{"compound": "YS2 (yttrium disulfide)", "space_group": "C2/m", "system": "(010) face, 8.5 Å thin film", "method": "HISS+SOC", "remark": "doubtful: it includes the strain energy of another functional's geometry", "surface energy [J/m2]": 0.75}
{"compound": "ZrCuGe", "space_group": "P4/nmm", "system": "Ni_Cu, 1/8 substitution", "method": "r²SCAN", "substitution energy [eV]": -0.37}
{"compound": "CaLa2Te3", "space_group": "P-3m1", "method": "PET-OMAD-S (machine-learned potential)", "lowest optical phonon at the zone centre (negative if imaginary) [cm⁻¹]": 71.01}
{"compound": "Ru2NiCuAl2", "space_group": "P4mm", "system": "Ni_Cu⁰, 24 atoms per supercell", "method": "mBEEF", "density of states within about 0.4 eV of the Fermi level [states/eV per atom]": 0.857}
{"compound": "Sr2RuRhSi2", "space_group": "P-4m2", "system": "Rh_Si⁰, 24-atom simulation cell, with respect to the elemental phases", "method": "HSE", "remark": "doubtful: it includes the strain energy of another functional's geometry", "formation energy [eV]": 2.40}
{"compound": "Pd8Zn2Se", "space_group": "P4/mmm", "system": "Br_Se, 1/4 substitution", "method": "HSE", "substitution energy [eV]": 1.90}
{"compound": "Ti3Ni4Ge4", "space_group": "Immm", "method": "GGA-PBEsol", "density of states within about 0.4 eV of the Fermi level [states/eV per atom]": 0.605}
{"compound": "SiSe (silicon monoselenide)", "space_group": "Cmc2_1", "system": "2D sheet, 3-layer-thick film", "method": "HISS", "ionization potential [eV]": 5.43}
{"compound": "YPtAg", "system": "(010)-oriented film, ~14 Å thick, indexed on the ordered crystal's axes, outermost Y replaced by Lu", "method": "HSE12s", "calculated band gap [eV]": 0.00}
{"compound": "NbPt6Ni2 (001) surface", "space_group": "C2/m", "system": "11.5 Å thin film", "method": "r²SCAN", "calculated band gap [eV]": 0.00}
{"compound": "Cd4AsSe2I (100) surface", "space_group": "I-42m", "system": "9.3 Å thin film", "method": "PET-OMat-S+D3(BJ) (machine-learned potential)", "surface energy [J/m2]": 0.47}
{"compound": "B2 NiMn", "space_group": "Pm-3m", "method": "GGA-PBEsol", "density of states within about 0.4 eV of the Fermi level [states/eV per atom]": 0.798, "spin polarisation near the Fermi level [%]": -41.65, "largest spin moment on one atom [μB]": 3.432}
{"compound": "Ta2Ru3IrAl2 (110) surface", "space_group": "P4mm", "system": "6.5 Å thin film", "method": "GGA-PBEsol", "density of states within about 0.2 eV of the Fermi level [states/eV per atom]": 0.631}
{"compound": "BeZnS2 (010) surface", "space_group": "Cm", "system": "7.2 Å thin film", "method": "HISS", "electron affinity [eV]": 2.71}
{"compound": "TaSiTe", "space_group": "P4/nmm", "method": "LDA", "density of states within about 0.4 eV of the Fermi level [states/eV per atom]": 0.435}
{"compound": "Hf3SnN2", "space_group": "P6_3/mmc", "system": "Va_Hf⁰ (3-fold site), 36-atom simulation cell, with respect to the elemental phases", "method": "r²SCAN+SOC", "remark": "doubtful: it includes the strain energy of another functional's geometry", "formation energy [eV]": 1.99}
{"compound": "W2RuNi2Si4", "space_group": "P3m1", "system": "(11-20) surface, 7.8 Å film", "method": "HSE", "density of states within about 0.2 eV of the Fermi level [states/eV per atom]": 0.249}
{"compound": "rhombohedral LaCuO3", "system": "Na_La, 1/8 substitution", "method": "PET-OMAD-S (machine-learned potential)", "substitution energy [eV]": 4.63}
{"compound": "CrNi9Cu2", "space_group": "P4/mmm", "system": "Ni_Cr⁰, 48-atom simulation cell, with respect to the elemental phases", "method": "BEEF-vdW", "remark": "doubtful: it includes the strain energy of another functional's geometry", "formation energy [eV]": 0.08}
{"compound": "B3PAsSb (010) surface", "space_group": "Cm", "system": "6.8 Å thin film", "method": "LDA", "remark": "doubtful: it includes the strain energy of another functional's geometry", "surface energy [J/m2]": 1.68}
{"compound": "Be3Zn4Te7", "space_group": "R3m", "system": "Va_Be⁰ (site 2 of 3), 42 atoms per supercell", "method": "GGA-PBEsol", "remark": "doubtful", "net spin moment of the cell [μB]": 0.405, "largest spin moment on one atom [μB]": 0.046}
{"compound": "GaSb (gallium antimonide)", "system": "Te_Ga, 1/16 substitution", "method": "HSE", "calculated gap between filled and empty levels [eV]": 0.000}
{"compound": "Pt5In", "system": "(010)-oriented film, slab thickness ca. 8 Å, Miller indices {110} in the underlying cubic lattice, Pd substitution at the outermost Pt positions", "method": "GGA-PBEsol", "density of states within about 0.2 eV of the Fermi level [states/eV per atom]": 1.226}
{"compound": "Sc2C3N6", "space_group": "C2/m", "system": "neutral N vacancy (site 1 of 3), 33-atom cell", "method": "HSE", "calculated widest gap near the Fermi level [eV]": 2.890, "calculated gap between filled and empty levels [eV]": 0.000}
{"compound": "Pt3Al", "space_group": "P4/mbm", "method": "LAK", "density of states within about 0.4 eV of the Fermi level [states/eV per atom]": 0.505}
{"compound": "LaYO2Te", "space_group": "I4mm", "method": "r²SCAN", "elastic constant C44 [GPa]": 14.71, "Poisson's ratio (Hill average)": 0.314, "longitudinal speed of sound in a polycrystal [km/s]": 4.449, "transverse speed of sound in a polycrystal [km/s]": 2.315, "elastic Debye temperature [K]": 280.4}
{"compound": "BaV2O6 (barium metavanadate)", "space_group": "C222", "system": "P_O (site 1 of 5), 1/18 substitution", "method": "GGA-PBEsol", "lattice constant a [Å]": 8.811, "lattice constant b [Å]": 13.12, "lattice constant c [Å]": 7.901, "mean distance from the doped site to its 2 nearest neighbours [Å]": 2.251, "change in volume per atom [%]": 7.524}
{"compound": "Ru2RhAl3 (110) surface", "space_group": "P4/mmm", "system": "8.4 Å thin film", "method": "r²SCAN", "mean distance to the nearest neighbour [Å]": 2.550, "distance between the film's outermost nuclei [Å]": 6.333, "shortest distance between two atoms [Å]": 2.520}
{"compound": "LaRhPdSbAs", "space_group": "P4/nmm", "system": "(100) surface, 13.4 Å film", "method": "r²SCAN", "surface energy [J/m2]": 1.06}
{"compound": "TiCu5", "space_group": "F-43m", "system": "Ti_Cu⁰ (16-fold site), copper-rich, 24 atoms/cell", "method": "r²SCAN", "formation energy [eV]": 0.44}
{"compound": "CdTe (cadmium telluride)", "system": "Pb_Cd, 1/16 substitution", "method": "EV93", "calculated widest gap near the Fermi level [eV]": 1.058, "calculated gap between filled and empty levels [eV]": 1.058, "measured": "undoped CdTe (F-43m): band gap = 1.49 eV (300 K)"}
{"compound": "hexagonal YH3O3", "system": "Ba_Y, 1/4 substitution", "method": "r²SCAN", "lattice constant a [Å]": 6.399, "lattice constant c [Å]": 3.674, "mean distance from the doped site to its 15 nearest neighbours [Å]": 2.796, "change in volume per atom [%]": 8.491}